DFT results

vdW-DF-C09 run on Ti₂Mo₂CN (100) [I-4m2], 6.3 Å slab finished: work function = 3.6 eV
PET-OMat-S (machine-learned potential) run on In₆As₄SbP [Cm] finished: energy of formation = -0.2 eV per atom